Calculated properties

Sc3ZrO (Pm-3m)
functional: PBEsol
density of states within about 0.2 eV of the Fermi level: 1.343 states/eV per atom
shear modulus (Hill average): 41.96 GPa
Young's modulus (Hill average): 110.0 GPa
elastic constant C11: 125.7 GPa
elastic constant C12: 81.97 GPa
elastic constant C44: 64.77 GPa

Pd2Si (P-62m)
functional: PBEsol
density of states within about 0.2 eV of the Fermi level: 0.205 states/eV per atom

Cd2Ag3 (Immm), -1.5% uniaxial strain along [001]
functional: r2SCAN+D3(BJ)
density of states within about 0.2 eV of the Fermi level: 0.263 states/eV per atom

MgZr3N (Pmmm, no. 47), -1.2% uniaxial strain along [100]
functional: r2SCAN+rVV10
density of states within about 0.2 eV of the Fermi level: 0.530 states/eV per atom

MnFe2Si (Fm-3m), -0.75% uniaxial strain along [001]
functional: HSE06
density of states within about 0.2 eV of the Fermi level: 0.388 states/eV per atom
spin polarisation near the Fermi level: -40.22 %
largest spin moment on one atom: 3.991 μB

NiCuSb2 (P-3m1), -1% biaxial strain in the (11-20) plane
functional: SCAN+rVV10
density of states within about 0.2 eV of the Fermi level: 0.353 states/eV per atom
mean Fermi velocity: 7.817 10⁵ m/s
energy relative to the unstrained cell: 2.799 meV/atom
mean in-plane stress, positive in tension: -2.269 GPa

RuRh2Pd (P4/mmm)
functional: PBEsol
density of states within about 0.2 eV of the Fermi level: 1.117 states/eV per atom
mean Fermi velocity: 4.476 10⁵ m/s
shear modulus (Hill average): 149.6 GPa
Young's modulus (Hill average): 380.2 GPa
elastic constant C11: 539.9 GPa
elastic constant C12: 110.5 GPa

PtAg3 (Pm-3m), -1% biaxial strain in the (111) plane
functional: r2SCAN
density of states within about 0.2 eV of the Fermi level: 0.283 states/eV per atom
mean Fermi velocity: 9.834 10⁵ m/s
energy relative to the unstrained cell: 2.434 meV/atom
mean in-plane stress, positive in tension: -2.393 GPa

HfIrAu2 (P4/mmm, no. 123)
functional: PBEsol
density of states within about 0.2 eV of the Fermi level: 0.671 states/eV per atom
mean Fermi velocity: 3.436 10⁵ m/s
shear modulus (Hill average): 64.55 GPa
Young's modulus (Hill average): 176.1 GPa
elastic constant C11: 298.5 GPa
elastic constant C12: 177.4 GPa

MoRu2Ni (P-6m2), at 4.5 GPa
functional: HSEsol
density of states within about 0.2 eV of the Fermi level: 0.882 states/eV per atom
mean Fermi velocity: 4.019 10⁵ m/s

Sc2SbTe (P4/mmm, no. 123)
functional: LDA+SOC
density of states within about 0.2 eV of the Fermi level: 0.521 states/eV per atom
mean Fermi velocity: 5.105 10⁵ m/s

In2Se (indium(I) selenide) (P-3m1, no. 164), on the lattice of In2Te
functional: r2SCAN
density of states within about 0.2 eV of the Fermi level: 0.189 states/eV per atom
mean Fermi velocity: 6.001 10⁵ m/s